DFT results

Crystal, Case, Functional, Remark, Result
"amorphous Si2N2O surface with 1.7 NH2/nm², 3.4 OH/nm² and 3.4 NH/nm²", "etch step (*NH)(*O)SiF2 + HCl(g) → (*NH)SiClF2 + *OH (HCl breaking the Si-O back bond; once the site has reacted with 1 HF), at the Si (initially F 1.58/1.60 Å, O 1.62 Å, N 1.68 Å) where the 1.62 Å bond breaks, 1.18 nm² cell area", RPBE//r2SCAN+rVV10, "r2SCAN+rVV10 missed its lab check on barriers; a higher saddle may lie on the way; its edge-sharing tetrahedra may be unusually reactive; one patch of a glass that a learned potential made; one site of one small amorphous model; the saddle covers only a later part of the step; the saddle covers only part of the step; the surface is metastable, as it has a lower form", ΔE‡_rev 1.40 eV
"α-phase Al2O3(0001) surface after hydroxylation, with an areal density of bridging OH of 15.3 nm⁻²", "reaction O-AlMeCl* + O3 → O-AlCl(OOOMe)* (oxidant's insertion; following O-H* + AlMe2Cl → O-AlMeCl* + CH4; the grafted Al is bonded to one O and two OH of the surface), surface supercell of 1.37 nm²", RPBE//r2SCAN+rVV10, not checked against measurements; a barrierless path may exist; a higher saddle may lie on the way; one determinant describes ozone poorly; the saddle covers only a later part of the step; the saddle covers only part of the step, backward reaction barrier 1.96 eV
regular Hf-O bond near the interface of HfO2/nitrided SiO2 on Si(001), "1.1 Å into the amorphous SiO2 from interface 2, the first interface of SiO2 with HfO2, total charge 0, reaction: Hf-O + HF → Hf-F + H-O", r²SCAN, one path at one site in one model; may include a change elsewhere in the stack; the end is hardly a minimum; no saddle lies above both ends; not checked against measurements, "activation energy for the reverse reaction, E_a,r 0.00 eV"
(101) surface of α-cristobalite SiO2 with a single-silanol density of 4.9 nm⁻², "etch step (*O)SiF3 + HF(g) + NH3(g) → *OH + NH3(g) + SiF4(g) (HF breaking the last Si-O back bond, with NH3 as the proton's relay), in-plane cell area of 1.63 nm²", RPBE//r2SCAN+rVV10, r2SCAN+rVV10 missed its lab check on barriers; a barrierless path may exist; a higher saddle may lie on the way; a lower path may exist; the saddle covers only a later part of the step; the saddle covers only part of the step, ΔE‡_rev (from an intermediate) 0.36 eV
bare β-Si3N4(0001), "reaction Ti(NMe2)4 → Ti(NMe2)3* + NMe2* (dissociative adsorption), 1.50 nm² cell", HSE06-D3(BJ)//r2SCAN+rVV10, r2SCAN+rVV10 missed its lab check on barriers; a lower path may exist; other bonds change too, ΔE‡_rev 2.08 eV
otherwise clean AlN(10-10) surface, "reaction Al(CH3)2* + H* → AlCH3* + CH4(g) (elimination from an adsorbed fragment; the group's CH3 leaves with the other site's H) at two bonded surface atoms (Al-H and N-Al(CH3)2), simulation cell of area 1.23 nm²", HSE06-D3(BJ)//r2SCAN+rVV10, not checked against measurements; a higher saddle may lie on the way; the forward barrier counts from a state in which a bond has already changed; the saddle covers only a later part of the step; the saddle covers only part of the step; the surface rearranged as it relaxed, back-reaction barrier from the surface-bound products 0.83 eV
bare Ru(0001) surface, "reaction RuCp2 → Ru(C5H5)* + C5H5* (dissociative adsorption), surface supercell of 1.01 nm²", r2SCAN+rVV10, this method missed its lab check on barriers; a higher saddle may lie on the way; crowded by its periodic images; the saddle covers only a later part of the step; the saddle covers only part of the step; the saddle may be that of another motion, backward reaction barrier 0.75 eV
a Ge dangling bond (backed by two Si and one Ge) near the interface of SiO2 on relaxed Si0.5Ge0.5(001), "0.9 Å into the Si0.5Ge0.5 from interface 1, total charge 0, reaction: Ge-H → bare Ge + H in a nearby bond", RPBE, one path at one site in one model; the products have a lower arrangement; the same calculation in HSE06 missed its lab check, "activation energy for the reverse reaction, E_a,r 0.24 eV; total-energy change from initial to final state 1.63 eV"